Computed values

When hexagonal Na3Sb (No. 194) (+1% uniaxial deformation along [1-100]) is calculated with PET-OMat-S (machine-learned potential), the lowest ω_opt(Γ) (< 0 if imaginary) is 40.42 1/cm.
We ran DFT (PBEsol) on HfNb2O6 (P-3m1) and found that its calculated energy gap is 0.00 eV.
We ran DFT (PBEsol) on Ge and found that its Poisson's ratio νH in the Hill approximation is 0.219, its empirically predicted hardness HV is 7.158 GPa, its polycrystalline P-wave velocity is 5.010 km/s, its transverse elastic wave velocity in the polycrystal is 3.006 km/s and its θD from elastic constants is 348.2 K. In the lab, Ge (Fd-3m) shows a Poisson's ratio of 0.28, a Vickers hardness of 7.5 GPa (single crystal, 300 K), a longitudinal speed of sound of 5.41 km/s, a transverse speed of sound of 3.26 km/s and a Debye temperature of 374 K.
We ran DFT (r2SCAN) on trigonal Zn2SSe (No. 156) and found that its calculated minimum direct energy gap is 2.079 eV.
We ran DFT (PBEsol) on tetragonal CoAgAl2 (No. 123) ((001)-plane biaxial strain: -3.6%, cell clamped out of plane) and found that its average nearest-neighbor distance ⟨dNN⟩ is 2.486 Å, its minimum first-shell coordination distance d_min of Ag is 2.748 Å and its distance from silver to the furthest atom in its first coordination sphere is 2.752 Å.
When In2O3 (P3121) (+1% biaxial strain in the (11-20) plane) is calculated with PBEsol+D3(BJ), the calculated minimum direct energy gap is 0.381 eV. As measured, In2O3 (Ia-3) has an optical gap of 3.75 eV (direct, undoped).
When monoclinic Pd4SiGe3 (No. 6) is calculated with DFT (PBE), the E_f is -0.46 eV per atom.
When Pb2BiNbO6 (I4/m) is calculated with mBJ, the electron effective mass m* is 0.52 m₀.